1. trigonal dipalladium silicide (P31m), Sn_Si defect (site 2 of 2), 1 out of 9: hybrid DFT (HSE06) density of electronic states g(E) within roughly 0.4 eV on either side of the Fermi level 0.172 states/eV per atom
2. monoclinic Hf2Se3Te (C2/m), neutral V_Se defect (site 1 of 3), periodic cell with 24 atoms: OFR2 density of electronic states g(E) within roughly 0.4 eV on either side of the Fermi level 0.344 states/eV per atom